First-principles data

Formula	Symmetry	experimental value	Theory	Result
Mn2CrBrCl5	P1	-	r2SCAN+U+rVV10	density 3.30 g/cm3; energy relative to competing phases 15 meV atom⁻¹
LaBiOSe2	P2_1/m	-	r2SCAN+rVV10	density 6.96 g/cm3; energy relative to competing phases -6 meV atom⁻¹; cohesive energy (E_coh) 4.95 eV/atom
LaAs5	P21/m	-	r²SCAN	density 5.83 g/cm3; energy relative to competing phases 27 meV atom⁻¹; cohesive energy (E_coh) 3.64 eV/atom; total density of states (TDOS) at EF 0.02 per eV per atom
ScVCrB6	Pmma	-	PBE	density 4.58 g/cm3; energy relative to competing phases 13 meV atom⁻¹; cohesive energy (E_coh) 6.39 eV/atom; total density of states (TDOS) at EF 0.32 per eV per atom
HoScO2Br2	P2/c	-	r2SCAN+rVV10	density 5.18 g/cm3; energy relative to competing phases 24 meV atom⁻¹
HAsO3	P-1	-	r2SCAN+rVV10	density 4.46 g/cm3; cohesive energy (E_coh) 3.99 eV/atom
Mo4CP3	P6_3/mmc	-	r²SCAN	density 7.45 g/cm3; energy relative to competing phases 120 meV atom⁻¹; cohesive energy (E_coh) 5.49 eV/atom; total density of states (TDOS) at EF 0.47 per eV per atom
CaZnGe	P6_3/mmc	-	r²SCAN	density 4.56 g/cm3; energy relative to competing phases -85 meV atom⁻¹; total density of states (TDOS) at EF 0.10 per eV per atom
antifluorite diberyllium carbide	-	density = 2.43 g/cm³ (antifluorite), cohesive energy = 5.12 eV per atom (cubic, atomization energy from thermochemical data at 298 K)	r2SCAN+rVV10	density 2.48 g/cm3; cohesive energy (E_coh) 5.46 eV/atom
rutile MoO2	P42/mnm	MoO2 (tugarinovite, P21/c): density = 6.46 g/cm³	r2SCAN+U	density 6.13 g/cm3; total density of states (TDOS) at EF 0.095 per eV per atom
CaLa2MgAl2	Cmmm	-	PBE	density 3.89 g/cm3; energy relative to competing phases 68 meV atom⁻¹; cohesive energy (E_coh) 3.36 eV/atom; total density of states (TDOS) at EF 1.07 per eV per atom
PbCu2O2	C2/c	-	r2SCAN+rVV10	density 8.31 g/cm3; energy relative to competing phases 15 meV atom⁻¹; cohesive energy (E_coh) 4.22 eV/atom